RhCo3Ni2 (P3m1, no. 156), (11-20) facet, thickness t = 6.3 Å | vdW-DF-C09 | vacuum work function 4.31 eV
Zr8Sn (I4/mmm, no. 139), (110) facet, thickness t = 6.8 Å | HSE06 | vacuum work function 3.80 eV